DFT results

When ordered In$_{0.5}$Ga$_{0.5}$As (#156) is calculated with r²SCAN0, the calculated E$_g$ is 1.4 eV. Experimentally, In0.5Ga0.5As (alloy, F-43m) has a band gap of 0.75 eV.